PET-OMat-S (machine-learned potential) predicts that the V_In⁰ defect (site 2 of 3) in In₃Ga₅N₈ [Pm, No. 6] (vs. pure elements, 32 atoms/cell) has an E_f of 5.56 eV. LDA+U gives a sheet of PbMnBr₄ [P2/m, No. 10] (3-layer slab) an E_vac − E_VBM of 6.81 eV. rMS-RPBEl gives Rh₃Ga [I4/mmm, No. 139] (remark: doubtful: it includes the strain energy of another functional's geometry) an enthalpy of formation of -0.36 eV atom⁻¹. BEEF-vdW predicts that the (010) surface of Cu2HgGeS3Te [Cm] (7.9 Å film) has an E_vac − E_VBM of 5.73 eV. vdW-DF2 predicts that Co₄Ni(100) surface [C2/m, No. 12] (3.5 Å thin film) has a net spin moment of 1.53 Bohr magnetons per atom. vdW-DF-cx predicts that the Sc_Ir⁰ defect in CsCl-type ScIr (periodic cell with 32 atoms) has a cell spin magnetic moment of 0.052 μ_B and a maximum local spin moment of 0.013 μ_B. DFT (r2SCAN) gives Nb₃Se₄(0001) surface [P6₃/m, No. 176] (6.9 Å thin film) an average DOS within approximately ±0.2 eV of the Fermi level of 0.581 states/eV per atom. HISS predicts that the Ga_Pt defect in Pt₂Al₃ [P3̄m1, No. 164] (1/18 substitution) has an average DOS within approximately ±0.4 eV of the Fermi level of 0.114 states/eV per atom. DFT (r2SCAN) predicts that MnFePd₂Ni₄ [Pmm2, No. 25] has a cell length a of 3.646 angstrom, a lattice parameter b of 3.673 angstrom and a lattice parameter c of 7.324 angstrom. DFT (r2SCAN) predicts that Nb₂Fe [I4/mmm, No. 139] has an enthalpy of formation of 0.06 eV atom⁻¹. mBEEF predicts that Ti₅Ta₂Pd [Fmm2, No. 42] has an average DOS within approximately ±0.4 eV of the Fermi level of 1.298 states/eV per atom. DFT (r2SCAN) gives Hf₄ZrCo₅ [P4/mmm, No. 123] (remark: doubtful) an elastic stiffness coefficient c33 of 264.6 GPa, an elastic stiffness coefficient c44 of 77.50 GPa, a maximum local spin moment of 1.443 μ_B, a Poisson's ratio (Voigt–Reuss–Hill average) of 0.269, a longitudinal wave velocity of the polycrystalline aggregate of 4.718 km s⁻¹ and a transverse sound velocity v_t of the polycrystalline aggregate of 2.652 km s⁻¹.